1. orthorhombic KScZr$_{2}$O$_{6}$ (Pmm2), at 12 GPa: PET-OMAD-S (machine-learned potential) volume per atom 12.8 Å3/atom
2. In2CuSn (P-3m1): DFT (LDA) (remark: doubtful: it includes the strain energy of another functional's geometry) formation energy 0.16 eV per atom
3. orthorhombic Sr$_{2}$LaNbO$_{6}$ (Pmm2), -1.5% biaxial strain in the (001) plane: PBE0@PBE computed E$_{g}$^dir 5.162 eV
4. half-Heusler MgAuSn (F$\bar{4}$3m): DFT (PBE) frequency of the lowest Γ-point optical mode (negative values denote imaginary frequencies) 124.8 1/cm
5. α-beryllium chloride (Ibam): HSE06@PBE computed band gap 7.93 eV
6. tetragonal ZnPb$_{3}$O$_{4}$ (P4mm), +0.5% uniaxial strain along [100]: PBE+D3(BJ) static ε$_{r}$ 16.0
7. TiVGe2 (Cmmm), on the lattice of TiNbGe2: revPBE computed band gap 0.00 eV
8. tetragonal Ca$_{2}$SnPBr$_{3}$ (P4/mmm), -0.75% uniaxial strain along [100]: DFT (PBEsol) average DOS within approximately ±0.2 eV of the Fermi level 0.106 states/eV per atom, ΔE vs. the undeformed cell 0.494 meV/atom, stress along the uniaxial loading direction (positive for tension) -0.715 GPa
9. monoclinic HfZrSe$_{4}$ (C2/m), +0.5% biaxial strain in the (100) plane: r²SCAN+rVV10 ΔE vs. the undeformed cell 0.557 meV/atom, average in-plane stress (tensile positive) 0.699 GPa
10. monoclinic SnGe$_{3}$Se$_{3}$Te (Pm): rVV10 reciprocal of the direction-averaged inverse hole effective mass 0.352 m0
11. RhCo4Ni2 (R3m), +1.5% biaxial strain in the (0001) plane: DFT (PBE) net spin moment 1.26 Bohr magnetons per atom
12. orthorhombic MgCd$_{4}$SSe$_{4}$ (Imm2): hybrid DFT (HSE06) computed E$_{g}$^dir 1.931 eV